Simulation summary

crystal & symmetry & experiment & functional & remark & result \\
\hline
CaFe3B2 & P6/mmm & - & r2SCAN & - & largest atomic moment 2.25 μB; magnetisation 0.00 T; size of the spin polarisation at Fermi level 0.00 %; lead of parallel spins over the best other order -89 meV per magnetic atom \\
TaNi13Pd2Al4 & P4/m & - & r2SCAN & - & largest atomic moment 0.29 μB; magnetisation 0.12 T; size of the spin polarisation at Fermi level 76 %; lead of parallel spins over the best other order 9 meV per magnetic atom \\
Cs$_{3}$Al$_{12}$O$_{4}$N$_{10}$ & P-42m & - & r2SCAN+rVV10 & - & largest atomic moment 0.14 μB; magnetisation 0.01 T; size of the spin polarisation at Fermi level 13 % \\
CeNiSb & P6$_{3}$/mmc & - & r2SCAN & - & largest atomic moment 1.02 μB; magnetisation 0.18 T; size of the spin polarisation at Fermi level 69 %; lead of parallel spins over the best other order 4.7 meV per magnetic atom \\
Tc3Ge & P63/mmc & - & r2SCAN & the magnetic order is undecided & largest atomic moment 0.46 μB; magnetisation 0.00 T; size of the spin polarisation at Fermi level 0.00 %; lead of parallel spins over the best other order -3 meV per magnetic atom \\
BaEuWO5 & Pnma & - & r2SCAN & the magnetic order is undecided & largest atomic moment 6.66 μB; magnetisation 0.72 T; lead of parallel spins over the best other order 2 meV per magnetic atom \\
Fe$_{8}$AuB$_{8}$ & Immm & - & r2SCAN & - & largest atomic moment 2.09 μB; magnetisation 1.26 T; size of the spin polarisation at Fermi level 34 %; lead of parallel spins over the best other order 9 meV per magnetic atom \\
LaMoO$_{4}$ & Cmc2$_{1}$ & - & r2SCAN & - & largest atomic moment 0.20 μB; magnetisation 0.00 T; size of the spin polarisation at Fermi level 0.00 %; lead of parallel spins over the best other order -4 meV per magnetic atom \\
Cu$_{7}$HfMo$_{3}$O$_{16}$(CO$_{4}$) & P1 & - & HSE06 & - & largest atomic moment 0.75 μB; magnetisation 0.13 T; lead of parallel spins over the best other order -10 meV per magnetic atom \\
Zr$_{12}$Sn$_{2}$RuTaO$_{32}$ & I-42m & - & r2SCAN & - & largest atomic moment 3.01 μB; magnetisation 0.00 T; lead of parallel spins over the best other order -2 meV per magnetic atom \\
La$_{3}$SbN & Cmcm & - & r2SCAN & - & largest atomic moment 0.12 μB; magnetisation 0.00 T; size of the spin polarisation at Fermi level 0.00 % \\
LuFeCo & Imma & - & r2SCAN & - & largest atomic moment 2.66 μB; magnetisation 0.82 T; size of the spin polarisation at Fermi level 33 %; lead of parallel spins over the best other order 136 meV per magnetic atom \\
Sc$_{2}$MgN & P6$_{3}$/mmc & - & r2SCAN & - & largest atomic moment 0.18 μB; magnetisation 0.00 T; size of the spin polarisation at Fermi level 0.00 %; lead of parallel spins over the best other order -5 meV per magnetic atom \\
MnGaGe & P4/nmm & ordered moment 1.66 μB (Cu2Sb type, for Mn, M(I) site), saturation magnetisation 0.417 T (293 K) & r2SCAN & - & largest atomic moment 3.43 μB; magnetisation 0.00 T; size of the spin polarisation at Fermi level 0.00 %; lead of parallel spins over the best other order -20 meV per magnetic atom \\
Sc$_{2}$FeCo$_{5}$Si$_{2}$ & P4/mbm & - & r2SCAN & - & largest atomic moment 3.10 μB; magnetisation 0.63 T; size of the spin polarisation at Fermi level 100 %; lead of parallel spins over the best other order 58 meV per magnetic atom \\
NaMoO$_{2}$ & R-3m & - & r2SCAN & - & largest atomic moment 0.75 μB; magnetisation 0.00 T; size of the spin polarisation at Fermi level 0.00 %; lead of parallel spins over the best other order -29 meV per magnetic atom \\
Rb$_{2}$TcO$_{4}$ & I4/mmm & - & r2SCAN & - & largest atomic moment 0.35 μB; magnetisation 0.00 T; lead of parallel spins over the best other order -40 meV per magnetic atom \\
gadolinium ferrite & Pnma & saturation magnetisation 0.0094 T (orthorhombically distorted perovskite) & r2SCAN & the magnetic order is undecided & largest atomic moment 6.85 μB; magnetisation 0.00 T; lead of parallel spins over the best other order -150 meV per magnetic atom \\
CoZr2GeTe2 & P-4m2 & - & r2SCAN & - & largest atomic moment 1.55 μB; magnetisation 0.00 T; size of the spin polarisation at Fermi level 0.00 %; lead of parallel spins over the best other order -41 meV per magnetic atom \\
MoAs23Te12Se24 & Pm & - & vdW-DF-cx & the magnetic order is undecided & largest atomic moment 1.69 μB; magnetisation 0.02 T; size of the spin polarisation at Fermi level 37 % \\
BaSrCoUO6 & P42/n & - & r2SCAN+U & the magnetic order is undecided & largest atomic moment 2.61 μB; magnetisation 0.00 T; lead of parallel spins over the best other order 0.0 meV per magnetic atom \\
Li$_{2}$Ni$_{6}$O$_{7}$ & Fm-3m & - & r2SCAN & - & largest atomic moment 1.38 μB; magnetisation 0.00 T; size of the spin polarisation at Fermi level 0.00 %; lead of parallel spins over the best other order -66 meV per magnetic atom \\
Ca$_{2}$CuNbO$_{6}$ & P2$_{1}$/c & - & r2SCAN & - & largest atomic moment 1.01 μB; magnetisation 0.00 T; lead of parallel spins over the best other order -55.5 meV per magnetic atom \\
Ca4Ni3V(P2O7)4 & P1 & - & r2SCAN+U & - & largest atomic moment 2.28 μB \\